First-principles data

* ZnGaInO<sub>4</sub> (P2/m, no. 10), defect pair of O-site F and Zn-site Li, cation-ordered structure, O site coordinated by 3 In + 1 Zn (mean distance 2.12 Å), total magnetic moment 2 μB for q = +2 and 1 μB for q = +1: HISS (remark: such values missed their lab check) effective harmonic phonon energy of the q = +2 potential energy curve in the +2/+1 configuration coordinate diagram 31 meV, structural relaxation energy of the q = +1 state from the atomic positions of the q = +2 state 1.43 eV, Huang–Rhys factor for lattice relaxation after the charge-state change +2 → +1, evaluated in charge state +1 38, effective harmonic phonon energy of the q = +1 potential energy curve in the +2/+1 configuration coordinate diagram 35 meV, emission linewidth at 0 K for electron capture by the +2 charge state 0.56 eV
* monoclinic HfO<sub>2</sub> (P2<sub>1</sub>/c, no. 14), defect pair of Hf-site Al and Hf-site Al, M<sub>tot</sub> = 2 μ_B at q = +2, M<sub>tot</sub> = 1 μ_B at q = +1: DD-r2SCAN (remark: the same atoms are lower as another defect; such values missed their lab check) effective harmonic phonon energy of the q = +2 potential energy curve in the +2/+1 configuration coordinate diagram 32 meV, structural relaxation energy of the q = +1 state from the atomic positions of the q = +2 state 1.56 eV, Huang–Rhys factor for lattice relaxation after the charge-state change +2 → +1, evaluated in charge state +1 44, effective harmonic phonon energy of the q = +1 potential energy curve in the +2/+1 configuration coordinate diagram 32 meV, emission linewidth at 0 K for electron capture by the +2 charge state 0.55 eV